{"formula": "2H-MoSe2 (P63/mmc) with Cl on 6.25% of the Se sites (2.0×10²¹ cm⁻³)", "case": "bulk layered crystal, periodic array of neutral dopants, at the undoped r2SCAN+rVV10 lattice, site symmetry 3m, no spin-orbit coupling", "xc": "LAK on r2SCAN+rVV10 geometries", "remark": "not checked against measurements; another form is close in energy, and other methods may prefer it; its carriers are neither clearly free nor bound", "energy of the conduction valley at 0.25 of the way from K to H relative to the band edge (undoped host) [eV]": 0.172, "depth of the valence valley at K below the valence band edge (undoped host) [eV]": 0.315, "change on doping in the depth of the valence valley at K below the valence band edge [eV]": -0.034}
{"formula": "β-N₄Si₃", "sg": "P6₃/m, no. 176", "case": "Re on the Si site, charge +1, spin 1, about Cs symmetry, nucleus: Si with 4 N at 1.71 to 1.76 Å, 2.93 Å from the atom with the most spin", "xc": "PBEsol on HSE06 geometries", "remark": "the isotropic part lacks core polarization", "isotropic ²⁹Si hyperfine coupling a [MHz]": -23.1, "axial ²⁹Si hyperfine coupling b (A∥ = a + 2b) [MHz]": -1.30}
{"formula": "alpha-GaN", "case": "pair made of Li on the Ga site and Sn on the Ga site, charge -1, atom: Sn with 4 N at 1.99 to 2.09 Å, part of the defect", "xc": "PBEsol ΔSCF on r2SCAN geometries", "remark": "such values missed their lab check, which had only other elements", "core-level Sn 3d binding-energy shift (relative to Sn on Ga's site at charge +1) [eV]": -0.93}
{"formula": "H₂O* → OH* + H* on Ru(101̄5) precovered with 0.6 cymene nm⁻²", "case": "1.69 nm² cell, cymene: p-cymene", "xc": "r2SCAN+rVV10//rev-vdW-DF2", "remark": "not checked against measurements; the search may have missed a lower arrangement of the layer", "reaction energy (each species adsorbed separately) [eV]": -1.00}
{"formula": "bare GaAs(110)", "case": "O atom (bonded to C and Si; one of 2 alike) of intact adsorbed Si(OEt)4, coverage 0.74 per nm²", "xc": "r2SCAN+rVV10", "bond length O-C [Å]": 1.43, "bond length O-Si [Å]": 1.61, "height above the adsorbate-free surface's top heavy atom [Å]": 3.2}
{"formula": "Si2Cl6 adsorbed on bare Ti(0001)", "case": "coverage 0.84 per nm², intact", "xc": "r2SCAN+rVV10", "remark": "the slab's magnetism is unchecked; the slab's magnetism is probably much exaggerated; at best metastable, as a reacted form is lower in r2SCAN+rVV10; some Bader basins are ill defined", "net Bader charge on the adsorbate [e]": -0.26}
{"formula": "monoclinic HfO₂", "case": "pair made of W on the Hf site and a vacancy on the O sublattice, Q = 0, S = 1, O site, CN 4, avg. d(O–Hf) = 2.20 Å, ~C1", "xc": "HSE06 hybrid DFT", "net spin on all the Hf atoms [electrons]": 0.00, "net spin on all the O atoms [electrons]": 0.39, "net spin on all the W atoms [electrons]": 1.61}
{"formula": "organosilicate glass (SiCOH) with one methyl group to three Si (modelled as Si30C10O55H30)", "case": "reaction Si-CH3 + H2S → Si-SH + CH4 of one molecule with one Si-CH3 bond, at one 1.83 Å bond picked as typical, with the attacked Si bonded to 3 O and 1 C, and the leaving C to 3 H and 1 Si at angles of 110°, 111° and 112° to the bond, in the product", "xc": "r2SCAN+rVV10", "remark": "the glass is a bond-switching model", "Bader charge of the attacked Si [e]": 3.13, "Bader charge of the molecule's S [e]": -0.67}
{"formula": "hexagonal La2O3", "sg": "P-3m1", "case": "C on O's site, net spin 0 μB at charge +6 and 1 μB at charge +5, in a metastable form at charge +5", "xc": "HISS", "remark": "it has rearranged away from the named sites; one charge is never the lowest (negative U); an unsure charge correction", "mass-weighted displacement ΔQ between the charge states (+6/+5) [amu^½ Å]": 6.94, "largest displacement of an atom between the charge states (+6/+5) [Å]": 0.72}
{"formula": "α-cristobalite SiO2(101) with 4.9 single silanols per nm²", "case": "one impact of a neutral 25 eV Ar atom, incident along the normal, on a line that passes 0.60 Å from H 0.1 Å above the top and 1.31 Å from O 0.3 Å below the top, slab at 0 K, at the moment of the greatest force on the projectile", "xc": "r2SCAN meta-GGA", "remark": "not checked against measurements; one trajectory, not a mean", "potential energy (relative to the slab at rest and the projectile far away) [eV]": 5.25}
{"formula": "CH₂CH* → C₂H₂* + H* step on the (001) face of Al/Cu-terminated η2-CuAl, indexed with b < c < a", "xc": "r2SCAN+rVV10//rev-vdW-DF2", "remark": "not checked against measurements", "reaction energy (each species adsorbed separately) [eV]": 0.21}
{"formula": "zincblende InP", "sg": "F4̄3m, no. 216", "case": "pair made of Mg on the In site and a vacancy on the P sublattice, charge +1, spin 1/2, about C3v symmetry, nucleus: P with 4 In at 2.52 to 2.59 Å, 2.52 Å from the atom with the most spin, mean of 3 alike", "xc": "HSE06 hybrid DFT", "remark": "this charge is never the stable one", "net spin on the atom (in its Voronoi cell) [electrons]": 0.028, "net s spin on the atom (in its PAW sphere) [electrons]": 0.001, "net p spin on the atom (in its PAW sphere) [electrons]": 0.013, "net d spin on the atom (in its PAW sphere) [electrons]": 0.001}
{"formula": "F diffusing along the Rh(111)/TiN(111) CSL interface (Ti termination)", "case": "16:13 heterointerface supercell, azimuthal angle 13.9°, misfit strain of -0.4% and -0.4% accommodated in TiN", "xc": "DFT (PBEsol)", "remark": "the same calculation in r2SCAN missed its lab check; an idealized interface", "segregation energy from its most stable site in bulk Rh (negative if bound) [eV]": -2.32}
{"formula": "HfZrO4", "sg": "Cmmm", "case": "Ag on Hf's site", "xc": "HSE06 hybrid DFT", "highest stable charge [e]": 1, "lowest stable charge [e]": -3}
{"formula": "atomic H adsorbed on Ni/Si-terminated NiSi(111) precovered with 1.9 (EtCp) per nm²", "case": "1.54 nm² surface supercell", "xc": "optB88-vdW//rev-vdW-DF2", "remark": "the same calculation in rev-vdW-DF2 missed its lab check on clean surfaces", "formation energy (against H2(g)) [eV]": -0.62}
{"formula": "Cl-terminated Si₀.₅Ge₀.₅(100)-(2×1) with one Cl per dimer atom", "case": "etch step Cl2(g) → Cl (held as an anion, near the surface but with no covalent bond to it) + Cl (on the site's neighbour Ge and the site's own Si), with the surface's Ge-Si (the named bond) parted (the first reaction of Cl2 near the Si-Ge dimer bond of (*Ge)2(*GeCl)SiCl), near the site: one Ge that starts bonded to Cl at 2.16, Si at 2.40, Si at 2.41 and Si at 2.46 Å, 1.22 nm² cell", "xc": "r2SCAN+rVV10", "remark": "one random arrangement of the alloy", "Cl-Cl distance at the transition state (a bond that the reaction breaks) [Å]": 2.11}
{"formula": "tetragonal O₃PbTi", "case": "N on the O site, 2c Wyckoff site, 2 Ti neighbors, mean distance 1.97 Å", "xc": "HSE06 hybrid DFT", "remark": "an unsure finite-size correction; the host's gap is unsure; not checked against measurements", "transition level above valence band (+5/+2) [eV]": 0.48, "transition level below conduction band (+5/+2) [eV]": 2.64}
{"formula": "second intermediate in the aqueous cleavage of the Si-O bond of Si(OSiH3)3-OH (a cluster model of SiO2) by water (helped by ethylenediamine)", "case": "3 further explicit waters, etchant at 1 mol/L, associative path; at this point: adduct", "xc": "B3LYP-D4/C-PCM", "Si-O distance (bond to the leaving group) [Å]": 1.678}
{"formula": "a-GaZnO (Ga:Zn = 1:2)", "case": "O atom (bonded to 1 Ga and 3 Zn; to 4 Zn without the defect; 3.80 Å from the defect) at interstitial H (charge -1; as a hydroxyl; nearest metals Ga at 2.4 Å, Ga at 2.6 Å, Zn at 2.6 Å, Zn at 2.8 Å and Zn at 3.0 Å)", "xc": "r2SCAN meta-GGA", "remark": "such values missed their lab check; a learned potential made the glass; metals trap two of the electrons, and in HSE06 such forms are almost never as stable as charge +1", "quadrupole coupling C_Q of ¹⁷O [MHz]": -1.73, "field-gradient asymmetry η": 0.43}
{"formula": "bare ZnO(101̄0) in the wurtzite structure", "case": "ordered monolayer of the alcohol C8H18O (R-OH → RO* + H*, R = octyl, H* on a surface anion)", "xc": "rev-vdW-DF2", "remark": "this kind of calculation missed its lab check; at one density or more, protons moved, so the layer isn't quite the equation's product", "packing density with the lowest energy per molecule (out of 2.98, 3.98 and 4.47) [molecules/nm²]": 3.98}
{"formula": "3C-GaP", "case": "pair made of Si on the Ga site and a vacancy on the P sublattice, charge +1, spin 1/2, about Cs symmetry, nucleus: P with 1 Si at 2.29 Å and 3 Ga at 2.39 Å, 2.29 Å from the atom with the most spin", "xc": "DD-PBE0 on HSE06 geometries", "remark": "this charge is never the stable one", "net spin on the atom (in its Voronoi cell) [electrons]": 0.040}
{"formula": "bixbyite In2O3", "sg": "Ia-3", "case": "N on O's site next to interstitial H, net spin 1 μB at charge +3 and 0 μB at charge +2, in a metastable form at charge +2", "xc": "r2SCAN meta-GGA", "remark": "it has rearranged away from the named sites; one charge is never the lowest (negative U); the pair isn't bound at some charges", "mass-weighted displacement ΔQ between the charge states (+3/+2) [amu^½ Å]": 3.10, "largest displacement of an atom between the charge states (+3/+2) [Å]": 0.24}
{"formula": "monoclinic ZrO2", "sg": "P21/c", "case": "C on O's site next to Sc on Zr's site, charge +1, spin 1, on the O site with 3 Zr at a mean 2.09 Å, about C1 symmetry, nucleus: Zr with 6 O at 2.10 to 2.23 Å and 1 C at 2.37 Å, 2.37 Å from the atom with the most spin", "xc": "DD-PBE0 on HSE06 geometries", "remark": "the isotropic part is numerically unsure by about 3 MHz; the isotropic part lacks core polarization", "isotropic ⁹¹Zr hyperfine coupling a [MHz]": -35.4}
{"formula": "metal-insulator-metal stack (amorphous Al₂O₃, W(110) electrodes, O excess of 6.2 atoms/nm²)", "case": "O atom (bonded to 1 Si at 1.66 Å and 3 Al at 1.96 to 2.05 Å; bonded to the added Si; 3.2 Å into the amorphous Al2O3 from the electrode's outer plane) at Si on Al's site (3.1 Å into the amorphous Al2O3 from the electrode's outer plane) in a stack", "xc": "LAK ΔSCF on r2SCAN geometries", "remark": "atoms' shifts narrowly missed their lab check; one small model of the interface; the stack has a lower, rebuilt form; includes a wider rearrangement of the stack", "core-level O 1s binding-energy shift (relative to the same atom without the defect) [eV]": 0.75}
{"formula": "Al₂Cu", "sg": "I4/mcm, no. 140", "case": "C16 structure, (110)[11̄1] shear, all other stress components relaxed", "xc": "RPBE", "true shear stress (at 1.4% shear strain) [GPa]": 0.61, "true shear stress (at 3.5% shear strain) [GPa]": 1.43, "true shear stress (at 7% shear strain) [GPa]": 2.79, "true shear stress (at 10.5% shear strain) [GPa]": 3.61, "true shear stress (at 14% shear strain) [GPa]": 4.86, "true shear stress (at 17.5% shear strain) [GPa]": 5.59}
{"formula": "Pca2₁ ZrO₂ with 6.25% Er on cation sites, compensated by vacancies on 1.56% of O sites", "case": "0% biaxial strain relative to the polar phase's (001) plane, lowest-energy orientation for this phase, one Zr₃₀Er₂O₆₃ SQS cell", "xc": "r2SCAN+rVV10", "mean Bader charge of Er [e]": 2.20, "mean Bader charge of Zr [e]": 2.69, "mean Bader charge of O [e]": -1.35}
{"formula": "an N vacancy near the interface of SiO2 on GaN(1-100)", "case": "6.2 Å into the GaN from interface 1, total charge +1, reaction: the N vacancy + H2 → 2 H on its cations", "xc": "r2SCAN meta-GGA", "remark": "one path at one site in one model; the start is hardly a minimum; only H's modes are counted, with one too many at the saddle; not checked against measurements", "zero-point correction to the forward barrier (with hydrogen) [eV]": -0.029, "zero-point correction to the forward barrier (with deuterium) [eV]": -0.020, "zero-point correction to the reverse barrier (with hydrogen) [eV]": 0.033, "zero-point correction to the reverse barrier (with deuterium) [eV]": 0.024, "zero-point correction to the reaction energy (with hydrogen) [eV]": -0.062, "zero-point correction to the reaction energy (with deuterium) [eV]": -0.044}
{"formula": "Si(100)-(2×1), with one H on each dimer atom", "case": "band of the skeletal bend at C bonded to two C and O (mixed with the rock of CH3 bonded to C; the 3rd highest in wavenumber of 4 such; 2 modes per cell) at the reacting site after the step Si-H* + Ir(acac)3 → Si-Ir(acac)2* + Hacac, 1.2 nm² cell", "xc": "rev-vdW-DF2", "remark": "the product may have lower forms", "harmonic wavenumber (intensity-weighted mean) [cm-1]": 529}
{"formula": "bixbyite O₃Y₂", "case": "pair made of Zr on the Y site and an O self-interstitial, charge -1, C1 symmetry, local vibrational mode: the 2nd highest of 3", "xc": "r2SCAN meta-GGA", "remark": "its lab check passed, but had no case like this; may lie within the host's longitudinal optical band", "harmonic wavenumber [cm-1]": 635, "harmonic wavenumber (¹⁸O in place of ¹⁶O at the defect's O) [cm-1]": 631, "harmonic wavenumber (¹⁸O in place of ¹⁶O at an O 2.50 Å from the defect's O) [cm-1]": 631}
{"formula": "gas-phase ion-pair formation e⁻ + MgH(NMe2) → MgH⁻ + NMe2⁺ (rearranged) + e⁻", "xc": "CCSD(T)//ωB97X-D3(BJ)", "remark": "not checked against measurements", "thermochemical threshold energy at 0 K [eV]": 7.89}
{"formula": "an O vacancy near the interface of orthorhombic Hf0.5Zr0.5O2(100) on amorphous Al2O3", "case": "3.4 Å into the amorphous Al2O3 from interface 1, at a site bonded to 3 Al, Fermi level at the VBM of orthorhombic Hf0.5Zr0.5O2, against O2 molecules", "xc": "HISS", "remark": "one site in one model; the defect moves or rebonds away from this site; a lower structure may be missing; not checked against measurements", "formation energy (charge +2) [eV]": -4.43}
{"formula": "transition state of the gas-phase protolysis MoCp2Cl2 + HI → MoCpCl2I + CpH", "case": "step 2 of the 2-step triplet mechanism", "xc": "ωB97X-D3(BJ)", "magnitude of the imaginary frequency [cm-1]": 149, "total Hirshfeld charge on the first reactant's atoms [e]": 0.34, "net spin population on the first reactant's atoms": 1.70}